Computed values

According to r2SCAN, CaZnSn in Pnma has a bare conduction-electron plasma energy E_p of 2.46 eV, a lowest of the three principal unscreened plasma energies of 2.04 eV, a lowest volume plasmon energy E_p of 12.92 eV, a fraction of incident sunlight absorbed by an opaque specimen of 47 %, a visible light transmittance of a 10 nm film of 14 % and a hyperbolic window width of 0.09 eV.